Relaxed structures from a DFT study of Li on Ga's site next to Zr on Ga's site in Ga2O3 (C2/m)

They can include metastable forms and reference structures, such as a clean host or a free molecule. Learned potentials proposed many of the starting structures, and made any amorphous part.

A periodic cell (Ga66LiO102Zr, charge +1, net moment 2 μB), relaxed in HSE06:
170
Lattice="-3.3664 -4.563 -11.2802 -1.3865 -12.168 5.6401 -10.8923 6.084 -5.6401" pbc="T T T"
Ga -13.557 1.517 -15.265
O -13.108 -4.561 -13.48
O -13.096 -1.521 -13.486
O -13.112 1.509 -13.491
Ga -10.194 -3.034 -12.955
Ga -10.197 0.012 -12.945
O -9.226 -4.559 -12.613
O -9.218 -1.515 -12.649
Ga -13.448 -6.085 -12.333
Ga -13.451 -3.034 -12.342
Ga -13.437 -0.007 -12.328
O -11.543 -6.086 -11.655
O -11.546 -3.047 -11.656
O -5.42 -4.561 -11.614
O -11.542 -0.012 -11.641
O -13.585 -7.58 -10.895
O -7.47 -6.08 -10.911
O -13.594 -4.588 -10.898
O -7.474 -3.054 -10.903
O -13.591 -1.537 -10.915
Ga -11.685 -7.669 -10.298
Ga -11.699 -4.526 -10.32
Ga -11.714 -10.665 -10.227
Ga -5.581 -6.081 -10.212
Ga -5.582 -3.038 -10.217
Ga -11.706 -1.528 -10.236
Ga -11.697 1.462 -10.245
O -9.803 -7.6 -9.899
O -3.657 -6.082 -9.926
O -9.799 -1.536 -9.909
O -9.785 1.521 -9.9
O -9.833 -4.586 -9.822
Ga -8.806 -9.131 -9.616
Ga -8.795 -6.094 -9.604
Ga -8.813 -3.054 -9.614
Ga -8.806 -0.017 -9.621
O -12.068 -12.171 -9.073
O -12.044 -9.133 -9.096
O -5.913 -7.6 -9.066
O -11.968 -6.086 -9.077
O -5.911 -4.561 -9.063
O -12.037 -3.065 -9.085
O -5.908 -1.519 -9.068
O -12.043 -0.025 -9.069
O -12.052 2.966 -9.021
O -8.312 -9.138 -7.857
O -8.337 -12.177 -7.85
O -8.322 -6.069 -7.842
O -8.364 -3.057 -7.838
O -8.355 -0.014 -7.844
Ga -5.457 -13.678 -7.298
Ga -5.453 -10.646 -7.299
Ga -11.519 -9.081 -7.33
Ga -5.462 -7.608 -7.291
Ga -5.419 -4.566 -7.302
Ga -11.646 -3.024 -7.312
Ga -5.443 -1.513 -7.294
Ga -11.587 -0.009 -7.292
Li -11.626 -6.148 -7.164
Ga -11.583 3.012 -7.237
O -4.462 -12.165 -7.008
O -10.588 -10.65 -7.022
O -4.463 -9.126 -7.007
O -10.57 -7.613 -6.957
O -4.453 -6.096 -7.008
O -4.453 -3.037 -7.022
O -10.611 -1.537 -7.013
O -10.59 1.502 -6.991
O -10.604 4.559 -7.041
O -10.59 -4.544 -6.919
Ga -8.691 -13.686 -6.683
Ga -8.677 -10.651 -6.698
Ga -8.729 -7.612 -6.71
Ga -8.587 -4.572 -6.667
Ga -2.554 -3.054 -6.717
Ga -8.69 -1.529 -6.683
Ga -8.679 1.506 -6.676
O -6.8 -13.703 -6.004
O -6.787 -10.665 -6.003
O -12.923 -9.163 -6.043
O -6.803 -7.607 -6.004
O -6.749 -4.553 -5.998
O -6.79 -1.52 -6.004
O -6.798 1.517 -5.999
O -13.033 -6.013 -5.94
O -8.849 -12.182 -5.276
O -8.813 -9.163 -5.277
O -8.793 -6.053 -5.289
O -2.694 -4.569 -5.275
O -8.827 -3.036 -5.274
O -2.789 -1.558 -5.275
O -8.852 -0.006 -5.274
O -8.855 3.046 -5.277
Ga -6.965 -12.168 -4.594
Ga -6.951 -9.126 -4.605
Zr -13.052 -7.564 -4.581
Ga -6.926 -6.098 -4.597
Ga -6.953 -3.043 -4.587
Ga -6.969 0.001 -4.599
Ga -6.971 3.043 -4.591
O -11.132 -4.563 -4.433
O -5.043 -15.216 -4.273
O -5.049 -12.173 -4.271
O -5.045 -9.115 -4.28
O -5.025 -6.087 -4.268
O -5.055 -3.063 -4.258
O -11.179 -1.51 -4.278
O -5.065 0.013 -4.256
O -11.187 1.53 -4.264
O -11.053 -7.608 -4.207
Ga -4.067 -13.694 -3.981
Ga -4.081 -10.641 -3.991
Ga -10.101 -9.175 -3.963
Ga -4.042 -7.608 -3.977
Ga -10.093 -6.046 -3.993
Ga -4.038 -4.566 -3.977
Ga -10.187 -3.022 -3.996
Ga -4.121 -1.523 -3.969
Ga -10.198 0.012 -3.978
Ga -10.194 3.047 -3.977
O -7.296 -10.646 -3.435
O -7.309 -7.604 -3.437
O -7.299 -4.572 -3.441
O -7.288 -1.52 -3.435
O -7.31 1.52 -3.437
O -3.588 -13.675 -2.206
O -3.605 -10.62 -2.224
O -9.716 -9.141 -2.182
O -3.589 -7.602 -2.203
O -9.741 -6.067 -2.206
O -3.596 -4.559 -2.2
O -9.753 -3.045 -2.216
O -3.6 -1.516 -2.206
O -3.616 1.521 -2.197
Ga -6.845 -10.643 -1.66
Ga -6.849 -7.597 -1.664
Ga -6.82 -4.565 -1.678
Ga -6.83 -1.519 -1.666
O -5.844 -12.156 -1.368
O -5.866 -9.117 -1.375
O -5.846 -6.086 -1.375
O -11.967 -4.536 -1.358
O -5.848 -3.04 -1.366
Ga -3.931 -12.129 -1.079
Ga -3.966 -9.108 -1.044
Ga -10.07 -7.608 -1.049
Ga -3.934 -6.079 -1.044
Ga -10.065 -4.56 -1.048
Ga -3.936 -3.041 -1.042
Ga -3.939 0.003 -1.04
O -2.06 -9.105 -0.371
O -8.191 -7.595 -0.365
O -2.044 -6.076 -0.361
O -8.178 -4.56 -0.388
O -2.051 -3.037 -0.345
O -4.135 -10.597 0.372
O -4.1 -7.593 0.366
O -10.24 -6.079 0.352
O -4.1 -4.556 0.365
Ga -2.23 -10.596 1.003
Ga -2.206 -7.58 1.046
Ga -2.213 -4.555 1.059
O -6.452 -9.111 1.377
O -6.435 -6.082 1.364
Ga -5.467 -10.631 1.669
Ga -5.447 -7.6 1.66
O -2.502 -9.114 2.196
O -2.54 -6.077 2.207
O -2.535 -12.076 2.302
Ga -2.066 -12.139 4.078

A periodic cell (Ga66LiO102Zr, net moment 1 μB), relaxed in HSE06:
170
Lattice="-3.3664 -4.563 -11.2802 -1.3865 -12.168 5.6401 -10.8923 6.084 -5.6401" pbc="T T T"
Ga -13.556 1.517 -15.258
O -13.105 -4.565 -13.475
O -13.115 -1.511 -13.487
O -13.108 1.523 -13.482
Ga -10.206 -3.036 -12.938
Ga -10.2 -0.005 -12.942
O -9.224 -4.561 -12.635
O -9.213 -1.521 -12.642
Ga -13.449 -6.106 -12.349
Ga -13.442 -3.03 -12.335
Ga -13.451 0.011 -12.326
O -11.552 -6.107 -11.675
O -5.412 -4.57 -11.637
O -11.555 -3.009 -11.644
O -11.549 0.008 -11.646
O -13.608 -7.623 -10.931
O -7.447 -6.105 -10.922
O -13.66 -4.56 -10.909
O -7.44 -3.032 -10.929
O -13.602 -1.513 -10.911
Ga -11.707 -10.678 -10.241
Ga -11.72 -7.671 -10.233
Ga -5.56 -6.089 -10.241
Ga -5.56 -3.046 -10.235
Ga -11.703 -1.459 -10.242
Ga -11.716 1.556 -10.235
Zr -11.707 -4.622 -10.019
O -9.795 -7.615 -9.852
O -3.651 -6.086 -9.918
O -9.664 -4.566 -9.9
O -9.785 -1.529 -9.896
O -9.794 1.527 -9.921
Ga -8.8 -9.144 -9.617
Ga -8.734 -6.13 -9.588
Ga -8.722 -3.006 -9.593
Ga -8.811 0.008 -9.616
O -12.057 -12.18 -9.074
O -12.042 -9.169 -9.069
O -5.904 -7.611 -9.08
O -5.923 -4.572 -9.082
O -5.912 -1.525 -9.077
O -12.037 0.039 -9.074
O -12.016 3.079 -9.089
O -12.061 -6.237 -9.048
O -12.068 -2.92 -8.987
O -8.355 -12.166 -7.843
O -8.364 -9.123 -7.834
O -8.308 -6.116 -7.821
O -8.276 -3.014 -7.832
O -8.338 0.017 -7.847
Ga -5.449 -10.651 -7.299
Ga -11.652 -9.153 -7.295
Ga -5.434 -7.606 -7.307
Ga -5.49 -4.566 -7.3
Ga -5.443 -1.512 -7.301
Ga -11.587 0.012 -7.296
Ga -11.586 3.051 -7.31
Li -11.658 -6.037 -7.188
Ga -11.536 -3.036 -7.19
O -10.566 -4.536 -7.118
O -4.463 -12.175 -7.017
O -10.611 -10.645 -7.009
O -4.458 -9.13 -7.014
O -4.471 -6.075 -7.014
O -4.492 -3.054 -7.014
O -10.575 -1.482 -6.986
O -10.597 1.534 -7.013
O -10.591 4.564 -7.021
O -10.597 -7.636 -6.893
Ga -8.681 -13.691 -6.693
Ga -8.691 -10.651 -6.681
Ga -8.747 -4.558 -6.705
Ga -2.587 -3.04 -6.679
Ga -8.669 -1.506 -6.68
Ga -8.686 1.529 -6.689
Ga -8.606 -7.607 -6.649
O -6.796 -13.689 -6.01
O -6.793 -10.652 -6.004
O -12.964 -9.136 -6.009
O -6.763 -7.616 -5.994
O -6.819 -4.566 -5.996
O -6.786 -1.501 -5.998
O -6.794 1.531 -6.005
O -13.025 -6.081 -5.909
O -8.853 -12.164 -5.274
O -8.827 -9.136 -5.269
O -8.833 -6.096 -5.278
O -2.719 -4.568 -5.271
O -8.85 -3.025 -5.272
O -2.759 -1.569 -5.272
O -8.843 0.014 -5.27
O -8.847 3.043 -5.282
Ga -6.968 -12.176 -4.597
Ga -6.956 -9.128 -4.578
Ga -13.139 -7.552 -4.628
Ga -6.959 -6.069 -4.586
Ga -6.973 -3.046 -4.602
Ga -6.959 0.001 -4.593
Ga -6.962 3.033 -4.594
O -11.146 -7.612 -4.451
O -5.042 -15.22 -4.272
O -5.058 -12.19 -4.28
O -5.055 -9.108 -4.273
O -5.048 -6.08 -4.266
O -11.185 -4.559 -4.286
O -5.068 -3.05 -4.255
O -11.185 -1.519 -4.258
O -5.055 0.006 -4.258
O -11.177 1.518 -4.267
Ga -4.051 -13.698 -3.983
Ga -4.13 -10.651 -3.977
Ga -10.189 -9.128 -3.993
Ga -4.055 -7.596 -3.974
Ga -10.202 -6.076 -4.02
Ga -4.064 -4.559 -3.978
Ga -10.199 -3.045 -3.986
Ga -4.082 -1.526 -3.98
Ga -10.19 -0.003 -3.978
Ga -10.191 3.04 -3.986
O -7.277 -10.653 -3.429
O -7.299 -7.599 -3.434
O -7.309 -4.56 -3.425
O -7.299 -1.521 -3.438
O -7.304 1.521 -3.43
O -3.627 -13.708 -2.207
O -3.591 -10.634 -2.228
O -9.748 -9.114 -2.22
O -3.613 -7.598 -2.2
O -9.765 -6.094 -2.233
O -3.598 -4.561 -2.204
O -9.738 -3.057 -2.213
O -3.618 -1.523 -2.204
O -3.608 1.519 -2.207
Ga -6.833 -7.601 -1.663
Ga -6.836 -4.56 -1.658
Ga -6.83 -1.525 -1.674
Ga -6.823 -10.652 -1.648
O -5.828 -12.167 -1.37
O -5.85 -9.12 -1.376
O -5.851 -6.079 -1.366
O -11.989 -4.562 -1.358
O -5.853 -3.044 -1.344
Ga -3.884 -12.166 -1.057
Ga -10.072 -7.602 -1.052
Ga -10.083 -4.575 -1.059
Ga -3.934 -0.001 -1.054
Ga -3.933 -9.125 -1.041
Ga -3.934 -6.084 -1.041
Ga -3.93 -3.045 -1.047
O -8.184 -7.603 -0.371
O -2.042 -6.077 -0.364
O -8.185 -4.577 -0.361
O -2.035 -3.045 -0.371
O -2.052 -9.103 -0.343
O -4.133 -10.599 0.358
O -4.1 -7.59 0.368
O -10.234 -6.09 0.359
O -4.094 -4.563 0.368
Ga -2.224 -10.684 1.025
Ga -2.198 -4.571 1.041
Ga -2.212 -7.618 1.056
O -6.444 -9.12 1.38
O -6.43 -6.092 1.373
Ga -5.45 -10.641 1.656
Ga -5.44 -7.611 1.659
O -2.547 -9.142 2.204
O -2.544 -6.086 2.207
O -2.558 -12.172 2.25
Ga -2.081 -12.168 4
Ga -2.088 -9.133 3.971

A periodic cell (Ga66LiO102Zr, charge -1), relaxed in HSE06:
170
Lattice="-3.3664 -4.563 -11.2802 -1.3865 -12.168 5.6401 -10.8923 6.084 -5.6401" pbc="T T T"
Ga -13.54 1.519 -15.254
O -13.095 -4.573 -13.489
O -13.109 -1.526 -13.482
O -13.073 1.53 -13.481
Ga -10.203 -3.038 -12.937
Ga -10.173 0.024 -12.941
O -9.222 -1.524 -12.655
O -9.226 -4.569 -12.649
Ga -13.467 -6.087 -12.335
Ga -13.444 -3.053 -12.33
Ga -13.411 0.004 -12.325
O -11.56 -6.091 -11.655
O -5.399 -4.582 -11.639
O -11.558 -3.049 -11.648
O -11.547 -0.011 -11.639
O -13.618 -7.605 -10.931
O -7.459 -6.094 -10.923
O -13.613 -4.568 -10.923
O -7.46 -3.089 -10.905
O -13.604 -1.523 -10.919
Ga -11.728 -7.605 -10.259
Ga -11.728 -4.554 -10.252
Ga -11.713 -10.668 -10.239
Ga -5.553 -6.076 -10.24
Ga -5.566 -3.033 -10.235
Ga -11.715 -1.518 -10.237
Ga -11.699 1.515 -10.234
O -9.812 -7.606 -9.91
O -3.636 -6.082 -9.908
O -9.819 -4.552 -9.925
O -9.817 -1.529 -9.896
O -9.793 1.507 -9.899
Ga -8.826 -9.159 -9.715
Ga -8.827 -6.067 -9.674
Ga -8.81 -3.038 -9.631
Ga -8.785 -0.017 -9.642
O -12.069 -12.182 -9.082
O -12.094 -9.126 -9.124
O -5.872 -7.59 -9.074
O -12.077 -6.076 -9.104
O -5.891 -4.566 -9.074
O -12.068 -3.042 -9.08
O -5.876 -1.535 -9.061
O -12.061 0.001 -9.073
O -12.038 3.038 -9.069
O -8.236 -9.111 -8.008
O -8.227 -12.29 -7.896
O -8.37 -6.015 -7.89
O -8.366 -3.029 -7.848
O -8.369 0.001 -7.843
Ga -5.464 -13.69 -7.301
Ga -5.517 -10.651 -7.266
Ga -11.684 -9.188 -7.338
Ga -5.369 -7.599 -7.309
Ga -11.669 -6.06 -7.327
Ga -5.442 -4.559 -7.303
Ga -11.602 -3.039 -7.309
Ga -5.445 -1.521 -7.297
Ga -11.591 0 -7.303
Ga -11.584 3.041 -7.294
O -10.646 -10.62 -7.053
O -10.725 -7.616 -7.063
O -4.478 -12.167 -7.026
O -4.451 -9.147 -7.022
O -4.425 -6.06 -7.015
O -10.625 -4.573 -7.026
O -4.457 -3.042 -6.994
O -10.61 -1.524 -7.012
O -10.604 1.518 -7.005
O -10.597 4.562 -7.014
Ga -8.674 -13.645 -6.694
Li -8.68 -10.798 -6.742
Zr -8.696 -7.732 -6.746
Ga -8.702 -4.525 -6.675
Ga -2.555 -3.039 -6.672
Ga -8.693 -1.508 -6.693
Ga -8.69 1.515 -6.683
O -6.767 -13.736 -5.985
O -12.965 -9.117 -5.985
O -6.704 -7.562 -6.005
O -12.957 -6.074 -5.994
O -6.792 -4.553 -6.014
O -6.797 -1.522 -6.005
O -6.804 1.511 -5.991
O -6.727 -10.63 -5.897
O -8.84 -6.017 -5.257
O -2.701 -4.559 -5.275
O -8.855 -3.034 -5.281
O -2.716 -1.513 -5.262
O -8.855 -0.005 -5.273
O -8.846 3.036 -5.274
O -8.828 -12.309 -5.225
O -8.823 -9.017 -5.144
Ga -6.988 -12.154 -4.62
Ga -6.943 -9.189 -4.555
Ga -13.102 -7.608 -4.585
Ga -6.928 -6.076 -4.581
Ga -6.952 -3.036 -4.606
Ga -6.964 0.002 -4.589
Ga -6.96 3.036 -4.584
O -5.027 -15.223 -4.26
O -11.183 -7.602 -4.284
O -5.019 -6.069 -4.269
O -11.183 -4.566 -4.283
O -5.039 -3.035 -4.266
O -11.184 -1.521 -4.283
O -5.053 0.007 -4.257
O -11.173 1.526 -4.274
O -5.045 -12.178 -4.241
O -5.025 -9.124 -4.234
Ga -4.06 -13.693 -3.973
Ga -4.061 -10.658 -3.975
Ga -10.21 -9.138 -3.953
Ga -4.048 -7.601 -3.976
Ga -10.196 -6.08 -3.976
Ga -4.039 -4.55 -3.983
Ga -10.206 -3.042 -3.986
Ga -4.062 -1.508 -3.972
Ga -10.203 -0.002 -3.977
Ga -10.182 3.041 -3.978
O -7.316 -10.668 -3.382
O -7.237 -7.597 -3.434
O -7.278 -4.551 -3.442
O -7.297 -1.526 -3.441
O -7.311 1.513 -3.428
O -3.591 -13.688 -2.194
O -3.593 -10.652 -2.195
O -9.751 -9.128 -2.184
O -3.586 -7.6 -2.203
O -9.732 -6.087 -2.208
O -3.579 -4.555 -2.214
O -9.741 -3.044 -2.215
O -3.595 -1.518 -2.202
O -3.601 1.501 -2.191
Ga -6.82 -7.599 -1.652
Ga -6.832 -4.557 -1.668
Ga -6.847 -1.522 -1.666
Ga -6.833 -10.65 -1.629
O -5.842 -9.126 -1.362
O -5.835 -6.071 -1.378
O -11.984 -4.566 -1.381
O -5.846 -3.036 -1.367
O -5.849 -12.171 -1.336
Ga -3.918 -6.083 -1.052
Ga -10.077 -4.564 -1.053
Ga -3.921 -3.039 -1.057
Ga -3.948 -12.164 -1.032
Ga -3.932 -9.121 -1.038
Ga -10.07 -7.606 -1.042
Ga -3.937 0.008 -1.036
O -2.046 -9.128 -0.369
O -8.182 -7.608 -0.377
O -2.036 -6.079 -0.363
O -8.182 -4.56 -0.383
O -2.034 -3.037 -0.362
O -4.082 -4.558 0.325
O -4.104 -10.642 0.379
O -4.093 -7.599 0.358
O -10.234 -6.093 0.35
Ga -2.21 -10.648 1.048
Ga -2.215 -7.601 1.059
Ga -2.199 -4.561 1.057
O -6.444 -9.135 1.349
O -6.438 -6.117 1.331
Ga -5.448 -10.638 1.682
Ga -5.425 -7.627 1.697
O -2.538 -12.172 2.209
O -2.508 -9.137 2.194
O -2.514 -6.076 2.206
Ga -2.083 -12.169 3.985

A periodic cell (Ga66LiO102Zr, charge +1, net moment 2 μB), relaxed in DD-r2SCAN (26.5% exact exchange):
170
Lattice="-3.3153 -4.5262 -11.2031 -1.3831 -12.0698 5.6015 -10.7797 6.0349 -5.6015" pbc="T T T"
Ga -13.397 1.504 -15.16
O -12.952 -4.524 -13.388
O -12.941 -1.508 -13.394
O -12.958 1.496 -13.399
Ga -10.079 -3.01 -12.869
Ga -10.082 0.012 -12.858
O -9.107 -1.503 -12.565
O -9.116 -4.523 -12.53
Ga -13.301 -3.009 -12.257
Ga -13.297 -6.035 -12.247
Ga -13.287 -0.008 -12.243
O -11.41 -6.035 -11.567
O -11.413 -3.021 -11.575
O -11.409 -0.013 -11.559
O -5.347 -4.524 -11.53
O -13.439 -7.518 -10.821
O -7.383 -6.031 -10.842
O -13.45 -4.55 -10.828
O -7.387 -3.029 -10.833
O -13.447 -1.524 -10.846
Ga -11.572 -4.488 -10.252
Ga -11.587 -10.58 -10.158
Ga -11.558 -7.609 -10.226
Ga -11.579 -1.515 -10.171
Ga -11.569 1.449 -10.175
Ga -5.513 -6.032 -10.143
Ga -5.514 -3.013 -10.147
O -3.608 -6.033 -9.857
O -9.696 -7.538 -9.826
O -9.691 -1.525 -9.838
O -9.675 1.509 -9.828
O -9.727 -4.549 -9.744
Ga -8.701 -0.018 -9.555
Ga -8.701 -9.057 -9.549
Ga -8.69 -6.045 -9.537
Ga -8.707 -3.03 -9.547
O -11.946 -12.073 -9.011
O -11.924 -9.061 -9.032
O -5.85 -7.538 -9.005
O -11.853 -6.035 -9.012
O -5.848 -4.525 -9
O -11.921 -3.038 -9.03
O -5.845 -1.506 -9.005
O -11.92 -0.027 -9.007
O -11.934 2.932 -8.956
O -8.237 -12.078 -7.796
O -8.211 -9.063 -7.803
O -8.216 -6.022 -7.79
O -8.259 -3.033 -7.785
O -8.256 -0.016 -7.79
Ga -11.405 -9.008 -7.28
Ga -5.356 -4.529 -7.253
Ga -11.541 -2.994 -7.272
Ga -5.399 -13.566 -7.248
Ga -5.393 -10.56 -7.25
Ga -5.403 -7.546 -7.243
Ga -5.384 -1.5 -7.243
Ga -11.47 -0.009 -7.243
Ga -11.464 2.986 -7.186
Li -11.514 -6.107 -7.122
O -4.405 -12.066 -6.962
O -10.473 -10.564 -6.977
O -4.407 -9.052 -6.962
O -4.396 -6.048 -6.964
O -4.396 -3.012 -6.977
O -10.499 -1.529 -6.97
O -10.489 4.523 -6.999
O -10.457 -7.553 -6.911
O -10.475 -4.51 -6.918
O -10.474 1.488 -6.944
Ga -8.581 -10.564 -6.652
Ga -8.631 -7.549 -6.661
Ga -2.515 -3.03 -6.671
Ga -8.596 -13.576 -6.637
Ga -8.484 -4.536 -6.625
Ga -8.596 -1.519 -6.637
Ga -8.583 1.492 -6.629
O -6.723 -13.593 -5.957
O -6.709 -10.579 -5.958
O -12.789 -9.097 -5.998
O -6.725 -7.544 -5.958
O -6.668 -4.516 -5.952
O -6.714 -1.51 -5.958
O -6.72 1.503 -5.953
O -12.891 -5.957 -5.898
O -8.705 -5.998 -5.26
O -8.759 -12.083 -5.243
O -8.72 -9.089 -5.247
O -2.662 -4.534 -5.243
O -8.743 -3.018 -5.245
O -2.759 -1.543 -5.247
O -8.763 -0.009 -5.241
O -8.765 3.021 -5.245
Ga -6.893 -12.07 -4.562
Ga -6.878 -9.052 -4.575
Ga -6.853 -6.049 -4.566
Ga -6.882 -3.019 -4.556
Ga -6.897 0 -4.568
Ga -6.897 3.017 -4.561
Zr -12.916 -7.502 -4.544
O -11.027 -4.527 -4.37
O -4.991 -15.094 -4.239
O -4.996 -12.074 -4.239
O -4.992 -9.04 -4.248
O -10.927 -7.547 -4.169
O -4.972 -6.039 -4.234
O -5.002 -3.039 -4.225
O -11.068 -1.499 -4.245
O -5.012 0.014 -4.223
O -11.075 1.517 -4.232
Ga -4.018 -13.584 -3.953
Ga -4.032 -10.554 -3.965
Ga -9.983 -5.991 -3.959
Ga -10.082 -3.001 -3.963
Ga -9.986 -9.104 -3.932
Ga -3.99 -7.546 -3.948
Ga -3.988 -4.53 -3.95
Ga -4.071 -1.511 -3.943
Ga -10.089 0.011 -3.95
Ga -10.086 3.023 -3.95
O -7.23 -10.56 -3.411
O -7.245 -7.542 -3.415
O -7.233 -4.536 -3.417
O -7.223 -1.509 -3.411
O -7.243 1.507 -3.414
O -3.541 -13.564 -2.192
O -3.559 -10.533 -2.21
O -9.608 -9.07 -2.164
O -3.539 -7.542 -2.187
O -9.63 -6.018 -2.185
O -3.551 -4.523 -2.185
O -9.643 -3.018 -2.197
O -3.554 -1.504 -2.193
O -3.571 1.509 -2.182
Ga -6.787 -7.537 -1.654
Ga -6.758 -4.529 -1.666
Ga -6.768 -1.508 -1.654
Ga -6.782 -10.557 -1.649
O -5.784 -12.058 -1.362
O -5.806 -9.043 -1.369
O -5.786 -6.038 -1.37
O -5.789 -3.016 -1.359
O -11.849 -4.497 -1.346
Ga -3.889 -12.029 -1.07
Ga -3.925 -9.036 -1.034
Ga -9.97 -7.547 -1.041
Ga -3.894 -6.031 -1.036
Ga -9.965 -4.522 -1.038
Ga -3.896 -3.017 -1.035
Ga -3.898 0.002 -1.034
O -2.035 -9.031 -0.363
O -8.109 -7.535 -0.357
O -2.02 -6.027 -0.355
O -8.096 -4.525 -0.379
O -2.029 -3.012 -0.339
O -10.146 -6.031 0.347
O -4.096 -10.511 0.366
O -4.064 -7.532 0.36
O -4.065 -4.519 0.358
Ga -2.204 -10.507 1.004
Ga -2.188 -7.518 1.04
Ga -2.196 -4.518 1.051
O -6.393 -9.038 1.371
O -6.378 -6.032 1.359
Ga -5.392 -7.539 1.65
Ga -5.41 -10.545 1.657
O -2.496 -9.035 2.184
O -2.528 -6.026 2.192
O -2.532 -11.97 2.292
Ga -2.056 -12.038 4.052

A periodic cell (Ga66LiO102Zr, net moment 1 μB), relaxed in DD-r2SCAN (26.5% exact exchange):
170
Lattice="-3.3153 -4.5262 -11.2031 -1.3831 -12.0698 5.6015 -10.7797 6.0349 -5.6015" pbc="T T T"
Ga -13.393 1.504 -15.152
O -12.946 -4.528 -13.38
O -12.958 -1.5 -13.393
O -12.948 1.512 -13.39
Ga -10.085 -0.006 -12.853
Ga -10.091 -3.013 -12.846
O -9.112 -4.526 -12.553
O -9.102 -1.509 -12.556
Ga -13.298 -6.056 -12.26
Ga -13.289 -3.007 -12.246
Ga -13.299 0.011 -12.241
O -11.418 -6.064 -11.585
O -5.337 -4.533 -11.554
O -11.421 -2.983 -11.554
O -11.415 0.01 -11.562
O -13.465 -7.564 -10.863
O -7.356 -6.058 -10.853
O -7.351 -3.006 -10.859
O -13.516 -4.525 -10.837
O -13.457 -1.499 -10.84
Ga -11.579 -10.597 -10.177
Ga -11.592 -7.613 -10.169
Ga -5.488 -6.04 -10.173
Ga -5.489 -3.022 -10.167
Ga -11.575 -1.445 -10.171
Ga -11.588 1.544 -10.164
Zr -11.578 -4.586 -9.929
O -9.686 -7.555 -9.777
O -3.599 -6.038 -9.844
O -9.543 -4.53 -9.836
O -9.675 -1.517 -9.823
O -9.686 1.515 -9.849
Ga -8.693 -9.072 -9.551
Ga -8.623 -6.083 -9.524
Ga -8.611 -2.98 -9.526
Ga -8.706 0.009 -9.548
O -11.934 -12.084 -9.011
O -11.927 -9.101 -9.017
O -5.839 -7.549 -9.016
O -11.953 -6.205 -8.979
O -5.86 -4.535 -9.022
O -5.849 -1.514 -9.014
O -11.915 0.041 -9.011
O -11.901 3.052 -9.024
O -11.956 -2.88 -8.918
O -8.256 -12.066 -7.789
O -8.258 -9.05 -7.782
O -8.201 -6.066 -7.77
O -8.175 -2.991 -7.776
O -8.236 0.015 -7.792
Ga -11.548 -9.086 -7.258
Ga -5.369 -7.544 -7.258
Ga -5.431 -4.53 -7.252
Ga -5.383 -1.501 -7.251
Ga -11.468 3.025 -7.261
Ga -5.39 -10.565 -7.248
Ga -11.469 0.012 -7.245
Li -11.548 -5.985 -7.144
O -10.455 -4.498 -7.099
Ga -11.423 -3.007 -7.139
O -4.407 -12.076 -6.972
O -10.499 -10.555 -6.966
O -4.399 -9.057 -6.967
O -4.413 -6.024 -6.969
O -4.436 -3.031 -6.968
O -10.481 1.521 -6.966
O -10.477 4.526 -6.972
O -10.48 -7.572 -6.897
O -10.46 -1.47 -6.938
Ga -8.651 -4.524 -6.661
Ga -8.585 -13.581 -6.647
Ga -8.598 -10.563 -6.634
Ga -8.501 -7.545 -6.608
Ga -2.55 -3.015 -6.629
Ga -8.572 -1.495 -6.632
Ga -8.589 1.515 -6.64
O -6.717 -13.577 -5.965
O -6.717 -10.564 -5.958
O -12.825 -9.06 -5.963
O -6.742 -4.531 -5.952
O -6.708 -1.491 -5.952
O -6.715 1.516 -5.958
O -6.682 -7.554 -5.948
O -12.884 -6.032 -5.866
O -8.749 -6.05 -5.252
O -8.763 -12.064 -5.242
O -8.744 -9.055 -5.241
O -2.685 -4.53 -5.239
O -8.762 -3.005 -5.242
O -2.722 -1.555 -5.24
O -8.751 0.012 -5.235
O -8.755 3.017 -5.248
Ga -6.897 -12.079 -4.566
Ga -12.999 -7.491 -4.591
Ga -6.887 -6.021 -4.557
Ga -6.9 -3.022 -4.572
Ga -6.886 0 -4.559
Ga -6.888 3.006 -4.562
Ga -6.886 -9.054 -4.547
O -11.044 -7.551 -4.387
O -11.073 -4.521 -4.258
O -4.987 -15.098 -4.241
O -5.006 -12.093 -4.248
O -5.003 -9.033 -4.24
O -4.995 -6.031 -4.234
O -5.013 -3.026 -4.223
O -11.073 -1.507 -4.225
O -5 0.004 -4.226
O -11.065 1.505 -4.232
Ga -3.999 -13.589 -3.955
Ga -10.085 -9.05 -3.96
Ga -10.099 -6.031 -3.989
Ga -4.012 -4.523 -3.95
Ga -10.09 -3.02 -3.956
Ga -4.027 -1.514 -3.952
Ga -10.08 3.015 -3.957
Ga -4.083 -10.565 -3.95
Ga -4.004 -7.535 -3.946
Ga -10.08 -0.004 -3.947
O -7.211 -10.566 -3.405
O -7.234 -7.537 -3.412
O -7.243 -4.524 -3.404
O -7.233 -1.511 -3.413
O -7.236 1.507 -3.403
O -3.582 -13.6 -2.192
O -3.544 -10.549 -2.214
O -9.639 -9.044 -2.202
O -3.568 -7.536 -2.184
O -9.657 -6.044 -2.217
O -3.551 -4.525 -2.189
O -9.632 -3.031 -2.198
O -3.57 -1.512 -2.189
O -3.561 1.507 -2.192
Ga -6.77 -7.541 -1.654
Ga -6.772 -4.525 -1.65
Ga -6.767 -1.514 -1.661
Ga -6.76 -10.567 -1.637
O -5.766 -12.069 -1.365
O -5.79 -9.047 -1.37
O -5.791 -6.031 -1.36
O -11.871 -4.526 -1.355
O -5.792 -3.021 -1.337
Ga -9.983 -4.539 -1.053
Ga -3.841 -12.07 -1.049
Ga -3.893 -9.052 -1.035
Ga -9.973 -7.542 -1.046
Ga -3.893 -6.035 -1.033
Ga -3.887 -3.021 -1.04
Ga -3.892 -0.002 -1.046
O -8.102 -7.544 -0.365
O -2.018 -6.029 -0.356
O -8.102 -4.542 -0.358
O -2.01 -3.023 -0.364
O -2.03 -9.029 -0.335
O -4.095 -10.516 0.35
O -4.064 -7.529 0.363
O -10.14 -6.044 0.351
O -4.057 -4.527 0.362
Ga -2.204 -10.597 1.018
Ga -2.178 -4.534 1.034
Ga -2.194 -7.555 1.05
O -6.386 -9.049 1.373
O -6.373 -6.044 1.367
Ga -5.394 -10.558 1.645
Ga -5.386 -7.552 1.649
O -2.551 -12.071 2.235
O -2.535 -9.067 2.19
O -2.532 -6.035 2.193
Ga -2.079 -9.059 3.944
Ga -2.072 -12.07 3.971
